Simulation summary

Task: estimate the r²SCAN+rVV10 result for monoclinic C<sub>6</sub>H<sub>8</sub>CdCl<sub>2</sub>N<sub>2</sub> (space group No. 11).
Answer: electron DOS effective mass 0.92 m_e, effective density of states for electrons at room temperature 2.2e+19 cm⁻³, CB1–CB2 separation 0.48 eV, valence-band hole effective mass 3.1 m_e, valence-band density-of-states effective mass 2.9 m_e and valence band effective density of states N<sub>v</sub> at room temperature 1.2e+20 cm⁻³

Task: estimate the r²SCAN shifted to the HSE06 gap result for monoclinic BiO<sub>2</sub> (dibismuth tetroxide) (space group No. 15).
Answer: long-wavelength index of refraction 2.41, ion-clamped dielectric constant 5.82, refractive index at a wavelength of 589 nm 2.61, static electronic birefringence 0.118, 589 nm birefringence 0.156 and direct absorption onset at α = 1 μm⁻¹ 2.52 eV

Q: What does DFT-r2SCAN give for tetragonal Ba<sub>3</sub>TaNb<sub>4</sub>O<sub>15</sub> (space group No. 127)?
A: The closest Nb–O contact distance is 1.97 Å, the closest Ta–O contact distance is 1.97 Å and the closest Ba–O contact distance is 2.81 Å.

Q: What does DFT-r2SCAN give for monoclinic Ag<sub>7</sub>Ga<sub>3</sub> (space group No. 12)?
A: The atomic volume is 16.9 Å³/atom.

Q: What does r²SCAN+rVV10 give for tetragonal Ba<sub>6</sub>Bi<sub>3</sub>O<sub>2</sub> (space group No. 139)?
A: The average Ba Bader charge is 1.32 e, the average Bi Bader charge is -1.66 e and the average O Bader charge is -1.47 e.

Task: estimate the r²SCAN+rVV10 result for tetragonal Ra<sub>4</sub>PbSe<sub>5</sub> (space group No. 79).
Answer: average Ra Bader charge 1.47 e, average Pb Bader charge 0.91 e and average Se Bader charge -1.36 e

Task: estimate the DFT-r2SCAN result for cubic BaSrInNbO<sub>6</sub> (space group No. 216).
Answer: electron DOS effective mass 7.8 m_e, effective density of states for electrons at room temperature 5.5e+20 cm⁻³, CB1–CB2 separation 0.00 eV, valence-band hole effective mass 2.1 m_e, valence-band density-of-states effective mass 6.4 m_e and valence band effective density of states N<sub>v</sub> at room temperature 4.1e+20 cm⁻³

Task: estimate the DFT-r2SCAN result for tetragonal CaCuGe<sub>3</sub> (space group No. 107).
Answer: density of electronic states at ε<sub>F</sub> 0.22 per eV per atom